crystal & system & method & remark & result \\
\hline
CH$_{2}$C(C)CH on the (0001) surface of ruthenium precovered with 3.9 CN species per nm² & in-plane cell area 1.02 nm² & rev-vdW-DF2 & - & shortest bond from adsorbate C to surface Ru 1.94 Å; longest C-C bond length within the adsorbate 1.49 Å; longest C-H bond length within the adsorbate 1.10 Å \\
amorphous SiO2 with 4.1 OH per nm² & reaction O-H* + Ti(NMe2)4 → O-Ti(NMe2)3* + HNMe2 (Ti(NMe2)4 = tetrakis(dimethylamido)titanium) at a full inhibitor layer of bis(dimethylamino)dimethylsilane (bound by SiMe2(NMe2)2 + H* → SiC4H12N* + C2H7N; 2.1 per nm²), 1.45 nm² cell, gas at 10 Pa & transition-state theory on rev-vdW-DF2//r2SCAN+rVV10 & not checked against measurements; an unconfirmed saddle; one patch of a glass that a learned potential made; the slab has a lower form; with estimated vibrations & log10 of the net rate per site in s⁻¹, ignoring competing reactions (150 °C) -4.7; log10 of the net rate per site in s⁻¹, ignoring competing reactions (250 °C) -4.5; log10 of the net rate per site in s⁻¹, ignoring competing reactions (350 °C) -4.4 \\
amorphous HfO$_{2}$ surface bearing 6.7 OH groups per nm² & reaction [C6H6N]* + MoCl5 → Cl* + [C6H6N]MoCl4 at a full inhibitor layer of aniline (bound by aniline + OH* → C6H6N* + H2O; 4.2 per nm²), cell footprint 1.19 nm², gas pressure set to 10 Pa & transition-state theory on HSE06-D3(BJ)//r2SCAN+rVV10 & not checked against measurements; from a constrained structure, not a true saddle; one patch of a glass that a learned potential made; the adsorbed precursor is ionized, so this holds only at about one per cell; with estimated vibrations & Arrhenius activation energy of the reaction from the adsorbed state (400 °C) 0.72 eV; log10 of the rate constant of the reaction from the adsorbed state in s⁻¹ (400 °C) 5.6 \\
clean Mo(110) surface & reaction [C4H9S]* + TaCl5 → Cl* + [C4H9S]TaCl4 at a full inhibitor layer of butanethiol (bound by BuSH → C4H9S* + ½ H2; 5.9 per nm²), A = 1.54 nm² per cell & r2SCAN+rVV10 & not checked against measurements; an inhibitor lifts off the surface, over an unknown barrier; includes a rearrangement of the surface; the top may be a constrained point on the way into the layer & transition-state energy (relative to the separated reactants) 1.29 eV \\
amorphous InGaZnO$_{4}$ bearing 6.9 OH groups per square nanometer & Mg atom (in HMgO; bonded to O, and to 3 O of the surface) of the adsorbed product of the step O-Mg(C5H5)* + H2O → O-Mg(OH)* + CpH (earlier: MgCp2 binds at O-H and loses Cp as CpH), surface concentration Γ = 0.86 nm⁻² & PBEsol ΔSCF on r2SCAN+rVV10 geometries & not checked against measurements; one small patch, and a learned potential made the glass; the surface is metastable, as it has a lower form; the product may have lower forms & core-level Mg 2p3/2 binding-energy shift (relative to Mg bonded to 10 C in gaseous MgCp2) -1.05 eV \\
clean (100) surface of silicon with p(2×2) ordering of buckled dimers & O atom (bonded to 2 H, and to Si of the surface) of intact adsorbed H2O, surface concentration Γ = 0.85 nm⁻² & r2SCAN ΔSCF on r2SCAN+rVV10 geometries & not checked against measurements & core-level O 1s binding-energy shift (relative to O bonded to 2 H in gaseous H2O) 0.11 eV; initial-state part of the O 1s shift (relative to O bonded to 2 H in gaseous H2O) 3.77 eV; final-state (screening) part of the O 1s shift (relative to O bonded to 2 H in gaseous H2O) -3.66 eV \\
dissociation of adsorbed AlH$_{3}$Cl into AlH$_{3}$* and Cl* on Al-terminated RuAl(100) & - & rev-vdW-DF2 & - & Al-Cl distance in the transition state (breaking bond) 3.92 Å; magnitude of the transition state's imaginary frequency (rigid slab) 26 cm-1; net Bader charge on the adsorbate in the transition state -1.29 e; zero-point correction to the forward barrier -0.07 eV \\